Computed values

HfSn2S2Te3Se [Cm] / rev-vdW-DF2 / density of states within about 0.4 eV of the Fermi energy: 0.355 states/eV per atom / mixing enthalpy with respect to Cm HfSn2S2Se4 and Cm HfSn2S2Te4: -21.50 meV/atom
Zn6S3Se2Te [P3m1, trigonal] / HSE06 / theoretical max. energy gap near EF: 1.190 eV / theoretical E_LUMO − E_HOMO: 1.190 eV
Ti4Cu2O [Fd-3m], Zr substituting for Ti (6-fold site), 1 in 16 / PBEsol / density of states within about 0.4 eV of the Fermi energy: 0.879 states/eV per atom / spin polarisation in the vicinity of the Fermi level: -2.21 % / net spin magnetization integrated over the cell: 1.35 μB / maximum local spin moment: 0.085 μB
Sc4CoPd2Zn [R-3m, rhombohedral], (10-10) surface plane, 6.6 Å film / PBEsol / surface formation energy: 1.60 J/m²
L12 VRh3, (311) surface plane, 5.7 Å film / PBEsol / density of states within about 0.2 eV of the Fermi energy: 1.142 states/eV per atom
WAlO4 [P21/c, monoclinic], (001) surface plane, 10.0 Å film / HSE06 (remark: doubtful) / theoretical minimum direct energy gap: 0.358 eV
Mn3B2 [P4/mbm, tetragonal] / PET-OMat-S (machine-learned potential) / ΔHf: -0.42 eV per atom
Cd3STe2 [P3m1], neutral S vacancy (site 1 of 2), 48-atom cell, from the pure elements / PBEsol / formation energy E_f: 2.47 eV
MgAl2O4 [I41/amd], As substituting for Mg, 1 in 4 / PBEsol / net spin magnetization integrated over the cell: 0.999 μB / maximum local spin moment: 0.385 μB
Ca4Ag3Ge [R-3m, rhombohedral], neutral antisite germanium on the calcium sublattice (GeCa) (8-fold site), 32-atom cell / HSE12s / density of states within about 0.4 eV of the Fermi energy: 0.336 states/eV per atom
In2GaAs3 [C2221, orthorhombic], (110) surface plane, 17.0 Å film / r2SCAN / theoretical minimum direct energy gap: 1.051 eV
LaRu2In2B [P4/mmm], C substituting for B, 1 in 4 / MS0 (remark: doubtful: it includes the strain energy of another functional's geometry) / substitution energy E_sub: 1.13 eV
AuSnBi2 [Pmmn, orthorhombic], (100) surface plane, 5.9 Å film / r2SCAN+SOC (remark: doubtful) / density of states within about 0.2 eV of the Fermi energy: 0.592 states/eV per atom
Ca2MoN3 [P-1, triclinic], (100) surface plane, 9.8 Å film / r2SCAN+D3(BJ) / electron affinity χ: 1.65 eV
Mn3B4 [Immm, orthorhombic], (100) surface plane, 5.8 Å film / r2SCAN (remark: doubtful) / surface formation energy: 2.93 J/m²
KNa2Au3P2 [R-3m, rhombohedral], arsenic incorporated on the phosphorus sublattice (AsP), 1 in 16 / PBEsol / theoretical max. energy gap near EF: 0.217 eV / theoretical E_LUMO − E_HOMO: 0.217 eV